Calculated properties

r2SCAN ΔSCF on r2SCAN+rVV10 geometries predicts that an Al atom (bonded to H and 2 C, and to O of the surface) of intact adsorbed AlHMe2 on amorphous Al2O3 with 7.2 OH groups/nm² (coverage 0.90 per nm²) (remark: not checked against measurements; one small patch, and a learned potential made the glass; the surface is metastable, as it has a lower form; a bond of the surface opens) has a core-level Al 2p3/2 binding-energy shift (relative to Al bonded to H and 2 C in gaseous AlHMe2) of -2.12 eV, an initial-state part of the Al 2p3/2 shift (relative to Al bonded to H and 2 C in gaseous AlHMe2) of -0.88 eV and a final-state (screening) part of the Al 2p3/2 shift (relative to Al bonded to H and 2 C in gaseous AlHMe2) of -1.24 eV.
scalar-relativistic MP2 predicts that a free pair of neutral scandium and krypton atoms (lowest electronic state found, classical scattering by the repulsive part of the potential, by centre-of-mass energy) (remark: not checked against measurements) has a σ_m at 100 eV of 4.35 Å², a σ_m at 300 eV of 2.52 Å² and a σ_m at 1000 eV of 1.23 Å².
r²SCAN predicts that Cu substituting for Al at the (101)[010] symmetric tilt grain boundary in θ-CuAl2 (1.08 solute atoms per nm²) (remark: not checked against measurements; a lower structure of the clean boundary exists) has a ΔE_seg, most stable site, referenced to the like site in bulk CuAl2 (negative for binding) of -0.54 eV.
ωB97M-V//ωB97X-D3(BJ) gives gaseous NiCl(NH2) (name: amidochloronickel) an E(anion//anion) − E(anion//neutral) of -0.02 eV.
HSE06 predicts that Ga on Si's site next to Zn on Si's site in diamond cubic Si (Fd-3m) (charge 0, spin 1/2, about Cs symmetry, nucleus: Si with 3 Si at 2.32 to 2.36 Å and 1 Zn at 2.39 Å, with the most spin, mean of 2 alike) (remark: probably depends on the cell's size; the isotropic part lacks core polarization) has a ²⁹Si Fermi contact term of -41.5 MHz and an anisotropic ²⁹Si hyperfine constant b (A∥ = a + 2b) of -19.5 MHz.
optB88-vdW//rev-vdW-DF2 gives CH2 adsorbed on Si/Ti-terminated Ti5Si3(0001) (remark: the same calculation in rev-vdW-DF2 missed its lab check; its magnetic state may differ from rev-vdW-DF2's; the program warned about an electronic state) a formation energy relative to CH4(g) and H2(g) of 0.01 eV.
HSE06 predicts that an O vacancy in amorphous Ga-Zn oxide (Ga:Zn = 5:1) (174-atom sample no. 2, Fermi level at the conduction band minimum, against ½O2) (remark: a learned potential made the glass; not checked against measurements) has an E_f at the most stable site (q = +2) of 3.48 eV and an E_f at the most stable site (q = 0) of 2.98 eV.
scalar-relativistic MP2 predicts that a free pair of neutral scandium and molybdenum atoms (lowest electronic state found, spin-unrestricted) (remark: unlike r2SCAN's) has an excess of α over β electrons at an interatomic distance of 0.4 Å of 3.